DFT results

Formula & System & Functional & Remark & Result \\
\hline
low-cristobalite SiO2(101) with 4.9 single silanol groups per square nanometre & reaction O-Hf(NEtMe)3* + MeNH2 → O-Hf(NHMe)(NEtMe)2* + HNEtMe (co-reactant's ligand exchange; following O-H* + Hf(NEtMe)4 → O-Hf(NEtMe)3* + HNEtMe; the grafted Hf is bonded to one O and one OH of the surface), 1.63 nm² cell & RPBE//r²SCAN+rVV10 & not checked against measurements & adsorption energy before reaction (negative if bound) -0.31 eV; energy of the separated products relative to the separated reactants, at the best site found -0.43 eV \\
Si(111) with a single hydrogen atom chemisorbed on each first-layer silicon atom & etch step (*Si)SiHCl2 + HCl(g) → *SiH + SiHCl3(g) (HCl breaking the last Si-Si back bond), 1.15 nm² cell & HSE06-D3(BJ)//r²SCAN+rVV10 & not checked against measurements & reactant adsorption energy (negative if bound) -0.24 eV; ΣE(isolated products) − ΣE(isolated reactants) -0.34 eV; ΔE (separated reactants → adsorbed products) -0.72 eV; energy required to desorb the volatile reaction product 0.38 eV \\
clean Ge(001) 2×1 & reaction BH3(g) → BH2* + H* (dissociative adsorption; BH2 goes to the Ge atom and H to the Si atom) at the two atoms of one dimer (bare Ge and bare Si), 2.56 nm² cell & RPBE//r²SCAN+rVV10 & not checked against measurements & adsorption energy before reaction (negative if bound) -1.19 eV \\
GaN(10-10), with one F on each top Ga and one H on each top N & etch step *NH + HBr(g) → Br (on 1 Ga) + *NH-H (HBr splitting its H-Br bond), 0.99 nm² cell & rev-vdW-DF2//r²SCAN+rVV10 & not checked against measurements & reactant adsorption energy (negative if bound) -0.42 eV; energy change on forming the product from the separated reactants 0.93 eV \\